Relaxed structures from a DFT study of a Si vacancy near the interface of SiO2 on 4H-SiC(11-20)

They can include metastable forms and reference structures, such as a clean host or a free molecule. Learned potentials proposed many of the starting structures, and made any amorphous part.

A periodic cell (C80H4O57Si105, charge +1, net moment 1 μB), relaxed in HSE06:
246
Lattice="10.6618 0 0 0 10.0772 0 0.455 0.5969 26.1351" pbc="T T T"
Si 2.796 0.151 0.634
C 2.825 2.075 0.602
C 8.101 2.114 0.552
C 6.412 9.519 0.628
Si 8.114 0.21 0.734
Si 4.57 5.188 0.748
C 4.546 7.076 0.674
Si 6.339 7.62 0.687
Si 1.022 2.635 0.781
Si 6.329 2.726 0.795
C 0.933 4.531 0.807
Si 9.921 5.351 0.814
C 10.045 7.22 0.76
C 1.074 9.512 0.764
C 6.334 4.595 0.858
Si 1.171 7.669 0.905
Si 5.444 0.147 2.174
Si 0.122 0.17 2.234
Si 3.695 2.666 2.199
Si 9.018 2.728 2.153
C 3.67 9.615 2.211
C 9.01 9.658 2.25
C 5.458 2.035 2.282
C 0.117 2.054 2.276
C 3.683 4.551 2.269
C 9.024 4.619 2.298
Si 1.91 5.161 2.309
Si 7.248 5.224 2.343
C 7.267 7.108 2.253
Si 3.715 7.712 2.261
Si 9.043 7.771 2.251
C 1.98 7.032 2.392
C 8.129 2.088 3.738
C 6.352 9.616 3.744
Si 2.795 0.168 3.756
Si 8.122 0.196 3.77
C 2.789 2.059 3.756
Si 1.008 2.679 3.804
Si 6.347 2.682 3.801
C 1.014 4.561 3.842
Si 4.575 5.199 3.803
Si 9.908 5.213 3.826
C 4.608 7.099 3.794
C 9.911 7.114 3.805
Si 1.031 7.72 3.836
Si 6.374 7.732 3.788
C 1.023 9.609 3.778
C 6.347 4.573 3.855
Si 0.127 0.169 5.312
Si 5.457 0.169 5.292
C 0.121 2.059 5.338
C 5.458 2.062 5.337
Si 3.679 2.684 5.301
Si 9.011 2.694 5.299
C 3.686 4.575 5.343
Si 3.694 7.725 5.316
Si 9.02 7.735 5.33
C 3.683 9.614 5.305
C 9.008 9.625 5.314
C 9.015 4.581 5.355
Si 1.912 5.203 5.354
Si 7.24 5.207 5.377
C 1.918 7.099 5.366
C 7.249 7.104 5.35
Si 2.79 0.171 6.837
Si 8.119 0.177 6.84
C 2.788 2.065 6.845
C 8.115 2.067 6.845
C 6.343 9.616 6.848
Si 1.011 2.687 6.867
Si 6.341 2.691 6.869
C 1.025 4.576 6.892
C 6.347 4.582 6.932
Si 4.572 5.205 6.878
Si 9.91 5.21 6.873
C 4.576 7.1 6.861
C 9.909 7.106 6.874
Si 1.024 7.729 6.876
Si 6.344 7.731 6.867
C 1.014 9.616 6.858
C 5.446 2.071 8.407
C 10.774 2.067 8.408
Si 3.669 2.69 8.382
Si 9.002 2.688 8.381
C 3.702 4.58 8.43
C 9.012 4.576 8.394
Si 1.901 5.206 8.429
C 1.905 7.103 8.422
C 7.252 7.102 8.445
Si 3.686 7.728 8.378
Si 9.017 7.74 8.389
C 3.675 9.614 8.385
C 9.005 9.621 8.383
Si 5.443 10.258 8.368
Si 10.781 10.254 8.385
Si 7.253 5.198 8.473
C 2.763 2.062 9.901
C 8.107 2.057 9.917
Si 0.987 2.694 9.948
Si 9.831 5.2 9.942
C 4.607 7.095 9.917
C 9.859 7.104 9.944
Si 1.009 7.735 9.942
Si 6.324 7.796 9.891
C 0.993 9.623 9.931
C 6.338 9.642 9.923
Si 2.773 10.249 9.911
Si 8.118 10.261 9.903
Si 6.34 2.676 9.95
C 0.97 4.583 9.962
Si 4.627 5.194 9.968
C 6.455 4.578 10.104
Si 3.647 2.681 11.424
C 3.675 4.563 11.446
C 8.808 4.582 11.437
C 7.241 4.752 11.441
C 1.923 7.104 11.448
Si 3.692 7.724 11.414
C 3.666 9.608 11.444
C 8.988 9.647 11.449
Si 5.42 10.272 11.446
C 5.423 2.066 11.476
C 10.746 2.091 11.507
Si 8.966 2.681 11.456
Si 1.908 5.21 11.463
Si 9.064 7.803 11.472
Si 10.778 10.273 11.466
C 6.478 4.575 12.787
C 4.705 7.039 12.828
C 2.715 2.036 12.897
Si 4.651 5.154 12.923
Si 9.881 5.222 12.92
Si 6.417 7.796 12.869
C 8.076 2.044 12.992
Si 6.33 2.68 13.012
C 1.036 4.624 13.006
C 9.927 7.112 12.972
Si 1.074 7.749 12.988
C 0.987 9.622 12.991
C 6.307 9.654 12.956
Si 2.755 10.237 12.978
Si 8.082 10.247 12.99
Si 0.996 2.727 13.051
Si 7.314 5.298 14.341
Si 3.891 7.68 14.346
Si 3.565 2.604 14.405
Si 8.973 2.732 14.434
C 9.04 4.61 14.445
C 7.282 7.16 14.394
C 5.353 2.051 14.549
C 3.751 4.505 14.517
Si 1.992 5.329 14.542
C 2.098 7.206 14.484
Si 9.029 7.711 14.506
C 3.721 9.521 14.457
C 8.989 9.563 14.458
Si 10.7 10.222 14.502
C 10.718 2.042 14.583
Si 5.444 10.228 14.556
H 8.502 9.933 15.368
H 2.865 2.122 15.612
O 6.421 4.977 15.659
O 4.782 7.252 15.675
O 0.968 5.067 15.773
O 9.703 6.927 15.813
O 0.584 9.451 15.827
O 3.085 9.459 15.769
O 6.216 9.455 15.781
O 5.439 2.68 15.853
Si 4.99 4.282 15.937
Si 10.023 5.32 15.876
Si 6.31 7.812 15.914
Si 1.808 8.397 15.94
O 0.333 2.445 15.963
O 8.455 2.356 15.954
Si 9.69 2.824 16.93
O 9.612 4.445 17.18
O 1.675 7.603 17.322
O 4.427 4.643 17.385
O 6.969 7.471 17.355
O 9.699 2.099 18.329
Si 1.703 7.804 18.93
Si 7.158 8.085 18.874
Si 4.555 4.312 18.961
O 8.581 8.862 18.953
O 5.832 8.983 19.085
O 3.253 8.122 19.219
O 3.917 2.886 19.262
O 0.577 8.903 19.301
O 6.11 4.303 19.361
O 3.837 10.502 19.603
O 3.765 5.402 19.825
O 1.396 6.478 19.809
Si 4.41 9.042 19.844
Si 9.331 2.13 19.901
Si 9.803 9.209 19.983
O 7.785 2.478 20.135
O 7.199 7.046 20.098
Si 3.321 1.772 20.24
O 1.719 1.938 20.275
O 9.67 0.665 20.424
O 10.199 3.205 20.726
Si 6.884 3.701 20.651
Si 2.482 5.718 20.754
Si 1.021 2.974 21.302
O 1.805 4.384 21.337
O 7.74 4.877 21.327
O 9.718 8.435 21.388
O 4.594 8.663 21.401
Si 7.175 6.362 21.567
O 3.739 1.824 21.795
O 5.841 3.24 21.767
O 3.023 6.619 21.99
O 5.659 6.385 22.143
Si 4.405 7.382 22.372
Si 5.012 2.224 22.683
O 8.102 7.028 22.708
O 1.029 2.339 22.798
Si 8.985 8.372 22.819
O 5.896 0.935 23.024
O 7.991 9.592 23.156
O 4.384 7.889 23.906
Si 7.19 0.667 23.953
O 8.076 2.026 23.975
O 4.535 2.922 24.047
O 10.122 8.285 23.977
O 10.038 3.77 24.081
Si 0.861 3.146 24.183
O 2.222 4.036 24.377
O 7.59 4.557 24.482
Si 8.646 3.303 24.782
Si 3.64 3.671 25.142
Si 3.955 8.342 25.385
Si 10.297 8.974 25.42
O 6.48 10.466 25.414
Si 7.77 5.785 25.549
O 7.451 7.404 25.505
O 3.868 9.978 25.503
O 0.768 2.453 25.65
O 4.321 5.09 25.569
O 0.963 9.946 25.558
O 9.147 10.107 25.556
O 9.377 5.635 25.721
O 2.471 7.737 25.728
H 6.008 2.887 25.767
H 1.911 5.529 26.071

A periodic cell (C80H4O57Si105, net moment 2 μB), relaxed in HSE06:
246
Lattice="10.6618 0 0 0 10.0772 0 0.455 0.5969 26.1351" pbc="T T T"
Si 2.785 0.152 0.637
C 2.814 2.078 0.602
C 8.091 2.117 0.555
C 6.401 9.521 0.631
Si 8.102 0.211 0.741
C 4.534 7.078 0.674
Si 6.328 7.621 0.691
Si 1.011 2.638 0.786
Si 6.318 2.728 0.8
C 0.921 4.533 0.809
Si 4.559 5.191 0.753
Si 9.908 5.354 0.822
C 10.033 7.223 0.764
C 1.062 9.515 0.766
C 6.323 4.597 0.861
Si 1.16 7.671 0.91
Si 5.433 0.149 2.179
Si 0.111 0.172 2.24
Si 3.683 2.668 2.204
Si 9.006 2.73 2.162
C 3.657 9.618 2.21
C 5.447 2.038 2.283
C 0.105 2.057 2.277
C 3.67 4.553 2.269
C 9.013 4.622 2.301
Si 1.897 5.163 2.316
Si 7.236 5.227 2.35
C 7.254 7.11 2.253
Si 3.703 7.715 2.265
Si 9.03 7.774 2.26
C 8.999 9.66 2.252
C 1.967 7.034 2.394
C 8.117 2.091 3.741
C 6.34 9.619 3.742
Si 2.783 0.17 3.761
Si 8.11 0.198 3.778
C 2.777 2.062 3.755
Si 0.996 2.682 3.81
Si 6.335 2.685 3.807
C 1.001 4.564 3.844
Si 4.563 5.202 3.809
Si 9.895 5.216 3.835
C 4.594 7.102 3.791
C 9.896 7.118 3.811
Si 1.017 7.722 3.843
Si 6.361 7.734 3.794
C 1.01 9.612 3.778
C 6.335 4.576 3.857
Si 0.114 0.172 5.32
Si 5.446 0.171 5.298
C 0.11 2.062 5.339
C 5.447 2.066 5.336
Si 3.668 2.687 5.307
Si 8.999 2.697 5.31
C 3.674 4.577 5.342
C 7.231 7.109 5.346
Si 3.679 7.728 5.32
Si 9.001 7.737 5.344
C 3.671 9.617 5.302
C 8.995 9.628 5.316
C 9.003 4.584 5.359
Si 1.899 5.206 5.362
Si 7.227 5.214 5.385
C 1.901 7.102 5.368
Si 2.777 0.173 6.841
C 2.777 2.067 6.843
C 6.332 9.62 6.842
Si 8.108 0.177 6.853
C 8.106 2.071 6.85
Si 1.001 2.689 6.874
Si 6.332 2.697 6.876
C 1.012 4.578 6.893
C 6.337 4.587 6.933
Si 4.561 5.21 6.883
Si 9.896 5.215 6.885
C 4.557 7.104 6.853
C 9.885 7.11 6.885
Si 0.998 7.731 6.884
Si 6.331 7.731 6.881
C 1.001 9.619 6.857
C 5.438 2.081 8.403
C 10.769 2.068 8.411
Si 3.662 2.693 8.383
Si 8.996 2.692 8.393
C 3.69 4.58 8.425
C 9.004 4.58 8.402
Si 1.888 5.212 8.434
C 1.868 7.106 8.417
C 7.224 7.11 8.44
Si 3.652 7.727 8.372
Si 8.99 7.737 8.424
C 3.664 9.617 8.375
C 8.997 9.621 8.387
Si 5.437 10.264 8.37
Si 10.772 10.252 8.395
Si 7.244 5.214 8.481
C 2.764 2.061 9.9
C 8.107 2.058 9.924
C 4.548 7.092 9.871
Si 6.279 7.783 9.934
C 0.995 9.621 9.931
C 6.327 9.657 9.897
Si 2.774 10.243 9.912
Si 8.112 10.252 9.917
Si 0.988 2.696 9.955
Si 6.34 2.679 9.954
C 0.966 4.586 9.966
Si 4.617 5.205 9.963
Si 9.824 5.213 9.957
C 9.828 7.11 9.989
Si 0.983 7.73 9.96
C 6.454 4.585 10.11
Si 3.657 2.677 11.423
C 3.681 4.557 11.443
C 8.816 4.582 11.448
C 7.249 4.755 11.448
Si 3.708 7.711 11.403
C 3.68 9.601 11.435
Si 5.439 10.261 11.436
C 5.43 2.062 11.477
C 10.757 2.09 11.511
Si 8.975 2.681 11.463
Si 1.917 5.21 11.466
C 1.932 7.101 11.45
C 9.008 9.651 11.452
Si 10.781 10.266 11.468
Si 9 7.78 11.578
Si 6.558 7.753 12.743
C 6.493 4.565 12.793
C 4.764 7.031 12.799
C 2.729 2.026 12.894
Si 4.671 5.156 12.912
Si 9.907 5.227 12.935
C 6.343 9.632 12.929
C 8.092 2.041 12.999
Si 6.345 2.674 13.01
C 1.056 4.613 13.011
C 9.999 7.106 13.023
Si 1.104 7.74 12.999
C 1.01 9.617 12.99
Si 2.776 10.226 12.968
Si 8.103 10.239 12.984
Si 1.013 2.72 13.051
Si 7.335 5.298 14.348
Si 3.95 7.665 14.312
Si 3.587 2.591 14.396
Si 8.992 2.727 14.435
C 7.309 7.149 14.398
C 3.755 9.508 14.439
C 5.371 2.033 14.539
C 3.773 4.492 14.511
C 9.062 4.601 14.456
Si 2.02 5.325 14.539
C 2.155 7.197 14.479
Si 9.056 7.696 14.523
C 9.011 9.554 14.462
Si 5.481 10.203 14.522
Si 10.723 10.209 14.497
C 10.736 2.03 14.584
H 8.522 9.932 15.367
H 2.886 2.115 15.604
O 6.447 4.954 15.668
O 4.813 7.243 15.663
O 5.456 2.66 15.85
O 0.993 5.07 15.774
O 0.621 9.436 15.819
O 6.243 9.448 15.767
O 3.123 9.461 15.755
Si 5.011 4.265 15.922
Si 10.045 5.316 15.882
O 9.715 6.92 15.853
Si 6.343 7.802 15.885
Si 1.857 8.391 15.918
O 8.475 2.349 15.96
O 0.356 2.433 15.968
Si 9.713 2.817 16.925
O 9.646 4.434 17.191
O 1.715 7.613 17.316
O 4.443 4.625 17.376
O 6.973 7.476 17.356
O 9.709 2.092 18.33
Si 4.566 4.308 18.948
Si 1.715 7.805 18.917
Si 7.163 8.086 18.863
O 8.586 8.864 18.962
O 5.843 8.991 19.1
O 3.261 8.119 19.243
O 3.924 2.886 19.268
O 0.585 8.899 19.302
O 6.117 4.297 19.365
O 3.839 10.501 19.611
O 3.776 5.398 19.814
O 1.403 6.475 19.795
Si 9.339 2.129 19.896
Si 4.42 9.044 19.851
Si 9.812 9.21 19.982
O 7.794 2.475 20.145
O 7.2 7.045 20.094
Si 3.325 1.774 20.242
O 1.723 1.938 20.277
O 9.682 0.666 20.428
O 10.204 3.208 20.723
Si 6.89 3.699 20.653
Si 2.492 5.72 20.738
Si 1.025 2.98 21.299
O 1.813 4.388 21.329
O 7.741 4.879 21.331
O 9.727 8.441 21.392
O 4.603 8.671 21.412
Si 7.175 6.366 21.562
O 3.74 1.829 21.799
O 5.847 3.24 21.773
O 3.028 6.62 21.978
O 5.661 6.388 22.145
Si 4.405 7.385 22.373
Si 5.011 2.228 22.687
O 8.101 7.035 22.702
O 1.026 2.349 22.797
Si 8.984 8.378 22.818
O 5.893 0.939 23.03
O 7.988 9.598 23.153
O 4.372 7.886 23.909
Si 7.188 0.67 23.958
O 8.071 2.031 23.977
O 4.528 2.928 24.048
O 10.114 8.289 23.982
O 10.03 3.774 24.082
Si 0.854 3.153 24.184
O 2.216 4.042 24.377
O 7.583 4.561 24.484
Si 8.639 3.307 24.79
Si 3.632 3.674 25.146
Si 3.943 8.343 25.389
Si 10.284 8.976 25.428
O 6.472 10.467 25.413
O 7.439 7.406 25.504
O 3.855 9.98 25.502
O 0.76 2.458 25.649
O 4.312 5.094 25.569
Si 7.759 5.787 25.555
O 0.948 9.951 25.56
O 9.133 10.109 25.557
O 9.366 5.638 25.725
O 2.457 7.741 25.728
H 6.001 2.891 25.768
H 1.899 5.533 26.074

A periodic cell (C80H4O57Si105, net moment 2 μB), relaxed in HSE06:
246
Lattice="10.6618 0 0 0 10.0772 0 0.455 0.5969 26.1351" pbc="T T T"
Si 2.798 0.145 0.638
C 2.823 2.07 0.603
C 8.103 2.111 0.558
C 6.413 9.515 0.63
Si 8.115 0.204 0.741
C 4.547 7.07 0.672
Si 6.34 7.614 0.687
Si 1.019 2.626 0.783
Si 6.33 2.72 0.802
C 0.931 4.522 0.809
Si 4.569 5.182 0.753
Si 9.92 5.345 0.83
C 10.047 7.214 0.761
C 1.076 9.506 0.766
C 6.334 4.589 0.863
Si 1.173 7.662 0.908
Si 5.446 0.141 2.179
Si 0.124 0.162 2.24
Si 3.695 2.659 2.204
Si 9.018 2.721 2.167
C 7.268 7.101 2.244
C 3.671 9.608 2.209
C 0.117 2.046 2.276
C 5.459 2.029 2.284
C 3.682 4.543 2.268
C 9.026 4.612 2.315
Si 1.909 5.152 2.316
Si 3.716 7.705 2.264
Si 9.045 7.763 2.256
C 9.012 9.65 2.251
Si 7.249 5.218 2.351
C 1.981 7.022 2.39
C 8.131 2.081 3.744
C 6.354 9.609 3.741
Si 2.798 0.158 3.76
Si 8.124 0.187 3.778
C 2.791 2.05 3.755
Si 1.01 2.669 3.809
Si 6.349 2.675 3.809
C 1.014 4.551 3.845
Si 4.577 5.191 3.807
C 4.61 7.091 3.787
C 9.914 7.105 3.804
Si 1.034 7.71 3.839
Si 6.377 7.724 3.784
C 1.025 9.599 3.776
C 6.349 4.565 3.858
Si 9.909 5.205 3.853
Si 0.129 0.157 5.317
Si 5.461 0.162 5.298
C 0.125 2.047 5.337
C 5.462 2.055 5.339
Si 3.683 2.675 5.306
Si 9.015 2.685 5.315
C 3.688 4.565 5.34
C 7.251 7.096 5.327
Si 3.697 7.714 5.317
Si 9.021 7.722 5.334
C 3.686 9.604 5.299
C 9.011 9.614 5.313
C 9.018 4.571 5.391
Si 1.911 5.192 5.362
Si 7.243 5.201 5.387
C 1.921 7.087 5.36
Si 2.793 0.158 6.839
Si 8.124 0.165 6.85
C 2.792 2.051 6.839
C 4.584 7.092 6.847
C 6.347 9.613 6.842
C 8.126 2.061 6.852
Si 1.014 2.671 6.873
Si 6.352 2.684 6.88
C 1.018 4.559 6.893
C 6.361 4.572 6.934
Si 4.583 5.198 6.876
Si 9.91 5.197 6.938
C 9.912 7.089 6.867
Si 1.023 7.713 6.877
Si 6.356 7.722 6.854
C 1.017 9.602 6.853
C 10.782 2.047 8.408
C 5.465 2.077 8.42
Si 3.68 2.676 8.378
Si 9.009 2.677 8.404
C 3.689 4.561 8.397
Si 1.91 5.19 8.415
C 1.913 7.085 8.399
C 7.25 7.099 8.382
Si 3.683 7.717 8.37
Si 9.023 7.711 8.392
C 3.68 9.606 8.373
C 9.01 9.599 8.378
Si 5.458 10.242 8.387
Si 10.782 10.231 8.388
C 9.025 4.563 8.522
Si 7.259 5.216 8.484
C 2.784 2.038 9.891
C 8.099 2.024 9.903
Si 1.015 2.661 9.945
Si 4.577 5.204 9.928
C 4.569 7.087 9.885
C 9.917 7.081 9.915
Si 1.022 7.708 9.926
Si 6.341 7.688 9.905
C 1.005 9.595 9.919
C 6.335 9.58 9.916
Si 2.78 10.227 9.907
Si 8.103 10.21 9.904
Si 6.353 2.719 9.971
C 1.045 4.544 9.954
C 6.394 4.656 10.088
Si 9.947 5.186 10.11
Si 9.014 2.621 11.411
Si 3.662 2.665 11.414
C 3.7 4.545 11.437
C 6.833 5.34 11.413
C 7.191 6.881 11.413
C 1.929 7.085 11.443
Si 9.005 7.648 11.433
Si 3.693 7.708 11.411
C 3.669 9.593 11.439
C 8.967 9.557 11.431
Si 5.432 10.236 11.433
C 5.432 2.049 11.462
C 10.781 2.027 11.494
Si 1.957 5.19 11.454
Si 10.764 10.203 11.456
C 6.42 4.666 12.753
Si 10.017 5.252 12.752
C 2.733 2.021 12.886
C 8.071 2.022 12.928
C 4.624 7.031 12.88
Si 6.358 7.704 12.909
C 6.297 9.598 12.944
Si 8.066 10.201 12.949
Si 1.019 2.705 13.033
Si 6.346 2.735 12.951
C 1.112 4.601 13.001
Si 4.595 5.163 12.951
C 9.961 7.12 12.961
Si 1.076 7.735 12.986
C 0.998 9.603 12.988
Si 2.76 10.224 12.969
Si 8.977 2.729 14.339
C 9.054 4.605 14.253
Si 7.314 5.317 14.29
Si 3.58 2.587 14.394
C 7.264 7.164 14.445
Si 3.857 7.683 14.379
C 8.982 9.555 14.431
C 10.714 2.029 14.549
C 5.379 2.066 14.506
C 3.739 4.486 14.545
Si 2.005 5.316 14.548
C 2.075 7.2 14.509
Si 9.019 7.702 14.465
C 3.715 9.527 14.468
Si 5.454 10.223 14.527
Si 10.691 10.209 14.477
H 8.488 9.922 15.337
H 2.892 2.067 15.591
O 6.467 4.907 15.62
O 4.775 7.259 15.7
O 5.435 2.648 15.843
O 0.952 5.031 15.75
Si 10.01 5.305 15.751
O 9.699 6.908 15.767
O 0.557 9.46 15.829
O 3.058 9.47 15.775
O 6.21 9.467 15.781
O 0.298 2.423 15.941
O 8.421 2.366 15.855
Si 5.02 4.257 15.919
Si 6.308 7.823 15.925
Si 1.78 8.405 15.933
Si 9.631 2.83 16.853
O 9.526 4.452 17.047
O 1.665 7.617 17.326
O 4.482 4.63 17.38
O 6.951 7.489 17.383
O 9.61 2.151 18.281
Si 1.714 7.812 18.925
Si 7.165 8.102 18.883
Si 4.582 4.314 18.953
O 8.591 8.877 18.961
O 5.85 9.012 19.126
O 3.27 8.115 19.219
O 3.954 2.884 19.27
O 0.598 8.916 19.316
O 6.128 4.318 19.385
O 3.817 10.498 19.607
O 3.77 5.398 19.808
O 1.405 6.488 19.812
Si 9.322 2.159 19.865
Si 4.412 9.049 19.851
Si 9.819 9.234 19.975
O 7.217 7.057 20.106
Si 3.329 1.78 20.239
O 7.782 2.476 20.179
O 1.73 1.959 20.262
O 9.704 0.701 20.379
O 10.21 3.234 20.674
Si 6.888 3.711 20.676
Si 2.496 5.723 20.742
Si 1.018 2.992 21.281
O 1.812 4.395 21.332
O 7.751 4.885 21.347
O 9.728 8.482 21.393
O 4.584 8.675 21.412
Si 7.19 6.375 21.571
O 3.744 1.826 21.796
O 5.836 3.262 21.79
O 3.04 6.613 21.985
O 5.675 6.403 22.148
Si 4.412 7.388 22.376
Si 5.012 2.228 22.69
O 8.126 7.04 22.703
O 1.011 2.357 22.778
Si 8.995 8.39 22.82
O 5.903 0.943 23.024
O 7.991 9.599 23.16
O 4.384 7.886 23.91
Si 7.192 0.674 23.959
O 8.081 2.03 23.979
O 10.13 8.293 23.977
O 4.529 2.912 24.058
O 10.037 3.777 24.085
Si 0.859 3.151 24.176
O 2.224 4.034 24.37
O 7.593 4.558 24.485
Si 8.649 3.305 24.794
Si 3.636 3.667 25.149
Si 3.955 8.337 25.391
Si 10.299 8.971 25.428
O 6.481 10.467 25.414
O 7.449 7.399 25.499
O 3.867 9.974 25.502
O 0.772 2.451 25.64
O 4.32 5.086 25.569
Si 7.768 5.781 25.559
O 0.963 9.944 25.56
O 9.147 10.104 25.559
O 9.374 5.628 25.737
O 2.469 7.733 25.726
H 6.017 2.884 25.767
H 1.906 5.524 26.074

A periodic cell (C80H4O57Si105, charge -1, net moment 3 μB), relaxed in HSE06:
246
Lattice="10.6618 0 0 0 10.0772 0 0.455 0.5969 26.1351" pbc="T T T"
C 8.101 2.114 0.542
Si 2.798 0.15 0.636
C 2.823 2.074 0.596
C 6.413 9.519 0.622
Si 8.115 0.209 0.734
Si 4.569 5.186 0.74
C 4.547 7.075 0.668
Si 6.34 7.62 0.678
Si 1.021 2.634 0.782
Si 6.327 2.725 0.787
C 0.932 4.53 0.792
C 6.334 4.595 0.835
Si 9.92 5.351 0.806
C 10.048 7.22 0.752
C 1.076 9.512 0.76
Si 1.172 7.668 0.905
Si 5.446 0.146 2.173
Si 0.125 0.169 2.237
Si 3.694 2.664 2.199
Si 9.018 2.727 2.154
C 7.269 7.106 2.229
Si 9.045 7.77 2.248
C 3.671 9.614 2.203
C 9.013 9.657 2.24
C 5.458 2.034 2.266
C 0.116 2.053 2.269
C 3.682 4.549 2.252
C 9.026 4.618 2.281
Si 1.91 5.159 2.303
Si 7.248 5.223 2.325
Si 3.717 7.71 2.262
C 1.982 7.029 2.382
C 2.79 2.057 3.745
C 8.13 2.086 3.727
C 6.354 9.614 3.728
Si 2.799 0.165 3.759
Si 8.125 0.194 3.771
Si 1.01 2.677 3.806
Si 6.347 2.68 3.794
C 1.015 4.559 3.825
C 6.347 4.57 3.817
Si 4.577 5.197 3.795
Si 9.91 5.211 3.82
C 4.612 7.097 3.779
C 9.915 7.113 3.789
Si 1.035 7.717 3.835
Si 6.379 7.73 3.775
C 1.026 9.607 3.769
Si 0.13 0.167 5.318
Si 5.462 0.166 5.293
C 0.124 2.056 5.329
C 5.46 2.058 5.318
Si 3.683 2.681 5.302
Si 9.013 2.692 5.304
C 3.687 4.572 5.321
C 9.017 4.579 5.333
Si 1.913 5.2 5.349
Si 7.242 5.206 5.342
C 7.254 7.102 5.308
Si 3.7 7.721 5.318
Si 9.023 7.732 5.325
C 3.687 9.611 5.294
C 9.011 9.624 5.303
C 1.922 7.096 5.351
Si 2.796 0.166 6.844
Si 8.124 0.172 6.849
C 2.791 2.06 6.834
C 8.123 2.065 6.839
C 4.587 7.098 6.842
Si 6.361 7.723 6.849
C 6.351 9.611 6.828
Si 1.014 2.685 6.872
Si 6.346 2.689 6.866
C 1.018 4.573 6.87
C 6.357 4.577 6.858
Si 4.583 5.202 6.865
Si 9.907 5.208 6.869
C 9.914 7.105 6.852
Si 1.027 7.726 6.876
C 1.018 9.615 6.85
C 5.453 2.053 8.387
C 10.784 2.064 8.406
Si 3.682 2.687 8.381
Si 9.008 2.691 8.396
C 3.68 4.575 8.385
C 9.022 4.577 8.389
Si 1.915 5.205 8.405
Si 7.251 5.211 8.416
C 1.92 7.101 8.395
C 7.253 7.102 8.371
Si 3.695 7.72 8.38
Si 9.023 7.728 8.393
C 3.681 9.608 8.373
C 9.013 9.617 8.378
Si 5.457 10.244 8.377
Si 10.787 10.249 8.396
C 6.283 4.523 9.808
C 2.784 2.056 9.901
C 8.115 2.058 9.922
Si 6.345 2.692 9.948
C 1.034 4.579 9.934
Si 4.589 5.205 9.938
Si 9.905 5.213 9.925
C 4.586 7.096 9.896
C 9.929 7.104 9.912
Si 1.032 7.726 9.932
Si 6.367 7.709 9.914
C 1.014 9.618 9.928
C 6.339 9.616 9.905
Si 2.79 10.241 9.917
Si 8.118 10.242 9.922
Si 1.01 2.693 9.956
Si 3.67 2.678 11.434
C 7.287 7.258 11.431
Si 3.705 7.708 11.426
C 9.017 9.623 11.448
C 5.439 2.054 11.475
C 10.773 2.074 11.51
Si 8.983 2.701 11.463
C 9.181 4.528 11.455
C 3.687 4.559 11.458
Si 1.925 5.205 11.479
C 1.929 7.101 11.458
Si 9.054 7.718 11.455
C 3.675 9.598 11.451
Si 5.442 10.243 11.451
Si 10.784 10.259 11.472
C 2.733 2.033 12.913
C 4.646 7.029 12.894
Si 6.385 7.717 12.944
C 8.078 2.037 12.991
Si 6.322 2.672 13.03
Si 4.599 5.155 12.991
Si 9.94 5.233 12.968
C 9.96 7.113 13.002
Si 1.072 7.741 13.008
C 1.001 9.618 13.006
C 6.296 9.627 12.991
Si 2.767 10.231 12.985
Si 8.079 10.219 12.975
Si 1.013 2.728 13.057
C 1.087 4.625 13.06
C 6.29 4.492 13.176
Si 3.567 2.6 14.435
Si 8.969 2.734 14.429
Si 3.859 7.677 14.387
C 9.037 4.611 14.478
Si 7.284 5.297 14.488
C 2.075 7.209 14.531
C 7.261 7.158 14.497
Si 9.017 7.699 14.513
C 3.714 9.519 14.481
C 8.985 9.554 14.457
Si 10.691 10.219 14.498
C 5.346 2.026 14.573
C 10.716 2.039 14.584
C 3.715 4.501 14.595
Si 1.992 5.326 14.6
Si 5.443 10.216 14.576
H 8.488 9.933 15.357
H 2.871 2.091 15.634
O 4.754 7.267 15.73
O 5.503 2.707 15.845
O 0.958 5.073 15.831
O 9.694 6.927 15.846
O 3.052 9.486 15.787
O 6.196 9.459 15.832
O 6.452 5.045 15.897
Si 10.012 5.319 15.9
Si 1.781 8.417 15.943
O 0.556 9.471 15.855
O 8.456 2.342 15.959
O 0.334 2.44 15.973
Si 5.015 4.294 15.963
Si 6.293 7.813 15.957
Si 9.688 2.82 16.921
O 9.606 4.434 17.213
O 1.664 7.639 17.349
O 4.369 4.59 17.412
O 6.925 7.504 17.432
O 9.692 2.088 18.331
Si 1.712 7.811 18.943
Si 7.148 8.131 18.911
Si 4.546 4.285 18.969
O 8.587 8.887 18.989
O 3.283 8.054 19.25
O 5.84 9.057 19.164
O 4.009 2.819 19.3
O 6.1 4.346 19.383
O 0.607 8.927 19.354
O 3.709 10.446 19.639
O 1.379 6.49 19.83
Si 9.318 2.137 19.892
O 3.716 5.325 19.861
Si 4.393 9.034 19.87
Si 9.817 9.229 20.002
O 7.771 2.487 20.134
O 7.19 7.091 20.142
Si 3.309 1.761 20.26
O 1.721 2.011 20.27
O 9.674 0.685 20.451
O 10.172 3.219 20.73
Si 6.874 3.715 20.651
Si 2.454 5.721 20.774
Si 0.99 3.002 21.314
O 7.735 4.885 21.336
O 1.737 4.426 21.401
O 9.724 8.443 21.402
O 4.583 8.666 21.432
Si 7.172 6.37 21.584
O 3.734 1.8 21.815
O 5.833 3.243 21.769
O 3.02 6.619 22.003
O 5.656 6.382 22.165
Si 4.401 7.378 22.389
Si 5.013 2.221 22.684
O 8.108 7.025 22.725
O 1.011 2.33 22.796
Si 8.988 8.372 22.828
O 5.908 0.939 23.018
O 7.99 9.591 23.155
O 4.386 7.884 23.919
Si 7.198 0.672 23.953
O 8.087 2.029 23.962
O 4.538 2.917 24.049
O 10.128 8.288 23.979
O 10.042 3.775 24.078
Si 0.861 3.143 24.181
O 2.227 4.025 24.362
O 7.598 4.559 24.464
Si 8.649 3.305 24.782
Si 3.64 3.666 25.143
Si 3.954 8.343 25.394
Si 10.299 8.977 25.425
O 6.483 10.474 25.406
Si 7.768 5.788 25.535
O 7.444 7.407 25.484
O 3.867 9.98 25.497
O 9.144 10.108 25.547
O 0.768 2.452 25.645
O 4.318 5.09 25.555
O 0.961 9.953 25.553
O 9.376 5.645 25.706
O 2.467 7.741 25.72
H 6.016 2.89 25.751
H 1.912 5.526 26.057
